DFT results

## cubic ScFe in Pm-3m
r2SCAN meta-GGA results
maximum atomic magnetic moment μ_max: 2.68 Bohr magnetons
μ_0M_s: 0.51 T
Fermi-level spin polarization magnitude: 64 %
energy change from FM to the most stable non-FM ordering: 19.3 meV per magnetic atom

## monoclinic MnAuNbS4 in P2/m
r2SCAN+rVV10 results
maximum atomic magnetic moment μ_max: 3.94 Bohr magnetons
μ_0M_s: 0.37 T
Fermi-level spin polarization magnitude: 83 %
energy change from FM to the most stable non-FM ordering: 7 meV per magnetic atom